First-principles data

an O monovacancy close to the am-SiO2/beta-Ga2O3(-201) heterointerface (5.8 Å into the amorphous SiO2 from interface 2, at a site bonded to 2 Si) was studied in HISS (remark: one site in one model; shallow levels aren't counted), where its stable charge state q for EF at valence-band maximum of β-Ga2O3 equals 2 e and its stable defect charge with Fermi energy at the conduction band bottom of β-Ga2O3 equals 0.00 e.